First-principles data

formula, symmetry, case, functional, remark, ⁹¹Zr isotropic hyperfine coupling constant [MHz]
monoclinic ZrO2, P21/c, "C on O's site, charge +3, spin 1/2, on the O site with 3 Zr at a mean 2.09 Å, about C1 symmetry, nucleus: Zr with 6 O at 2.06 to 2.21 Å and 1 C at 2.33 Å, 2.33 Å from the atom with the most spin", DD-PBE0 on HSE06 geometries, the isotropic part is numerically unsure by about 3 MHz; the isotropic part lacks core polarization, 1.03
HfZrO4, Pc, "Cu on Hf's site, polar orthorhombic phase, Hf and Zr in alternate (001) planes, charge 0, spin 3/2, about C1 symmetry, nucleus: Zr with 7 O at 2.03 to 2.29 Å, 3.62 Å from the atom with the most spin", HSE06, "hardly checked against measurements for such a metal; a lower, rearranged state exists; the isotropic part is numerically unsure by about 3 MHz; the isotropic part lacks core polarization", -3.31